Crystal	Space group	Case	Method	Result
Mn3FeN	Pm-3m	-	r2SCAN	Fermi-level density of states 0.34 per eV per atom
LaY2ScTe4	P2/m	-	r2SCAN+rVV10	formation energy -1.52 eV per atom
Pd6GaAl2	P42/mnm	-	r2SCAN	bare plasma frequency ω_pl 5.31 eV; root-mean-square Fermi velocity 6.73 ×10⁵ m/s; electrical resistivity times electron MFP 13.3 ×10⁻¹⁶ Ω m²; minimum unscreened plasma frequency 4.74 eV; maximum plasma frequency 5.58 eV; ρ_0λ along the best axis 12.8 ×10⁻¹⁶ Ω m²
UOAt	P4/nmm	-	r2SCAN+rVV10	zz component of the O electric-field-gradient tensor in its principal axis system 0.34 ×10²¹ V/m²; EFG asymmetry (O) 0.39; abs(C_Q) for O 0.208 MHz; highest zero-field quadrupole resonance frequency of the O nuclei 0.061 MHz; zz component of the At electric-field-gradient tensor in its principal axis system -5.33 ×10²¹ V/m²; EFG asymmetry (At) 0.34
GeSi	C2/m	-	r2SCAN	electron effective mass along [010] 0.20 m0; m_e* along [101] 0.25 m0; electron effective mass at 22° from the c axis 0.47 m0
SrRhPdGa2	I-4m2	-	r2SCAN	L* value 82; CIELAB red-green coordinate a* -1; CIELAB b* (+ yellow, − blue) 11; C* value in CIELAB color space 11
C11H14AuCl4NOS	P-1	-	r2SCAN+rVV10	V/N 11.7 Å3/atom
MnTi4S8	C2/m	-	r2SCAN	d(log moment)/d(log volume) 0.90; inverse volume compressibility 52.2 GPa
ScZr2Ru	P4mm	Ru-99 Moessbauer spectrometry	r2SCAN	Ru Mössbauer isomer shift with respect to ruthenium metal -0.03 mm/s; signed quadrupole coupling constant (QCC) of Ru 0.20 mm/s; zz component of the Ru electric-field-gradient tensor in its principal axis system 2.64 ×10²¹ V/m²; EFG asymmetry (Ru) 0.00
ScNbFe2	P4/mmm	-	r2SCAN	volume-normalized absorption cross section of a small nanosphere in water (400–700 nm) 10 μm²/μm³; volume-normalized absorption cross section of a small nanosphere in water (700–1350 nm) 3.4 μm²/μm³
BaGa2Se4	Cccm	-	r2SCAN+rVV10 shifted to the HSE06 gap	zero-frequency electronic refractive index 2.36; ε_∞ 5.58; optical constant n at 589 nm 2.49; optical anisotropy Δn in the long-wavelength limit 0.158; birefringence Δn at 589 nm 0.185; V_d 14
HgZnSe2	Pmn21	-	r2SCAN+rVV10	V/N 25.5 Å3/atom